Formula & Symmetry & Case & Functional & Shortest Hf–Hf distance [Å] & Smallest separation between any hafnium atom and its nearest scandium neighbour [Å] & Smallest separation between any hafnium atom and its nearest aluminum neighbour [Å] & Shortest Sc–Sc distance [Å] & Smallest separation between any scandium atom and its nearest aluminum neighbour [Å] & Shortest Al–Al distance [Å] \\
\hline
Al₃Sc & Pm-3m, No. 221 & randomly distributed substitutional Hf on Sc sites, defect-to-lattice-site ratio 2.9:100, corresponding to 12% of the scandium positions & DFT (PBEsol) & 4.05 & 4.06 & 2.87 & 4.06 & 2.87 & 2.86 \\